First-principles data

At the HSE06 level, Zr3PtNiAgAl3 [P-62c] (remark: doubtful: it includes the strain energy of another functional's geometry) shows an energy difference ΔE with respect to the P-6 ordered configuration of 8.168 meV atom⁻¹. At the TM level, Zr3PtPdNiAl3 [P-62m] (remark: doubtful: it includes the strain energy of another functional's geometry) shows an energy difference ΔE with respect to the P-6 ordered configuration of -2.104 meV atom⁻¹.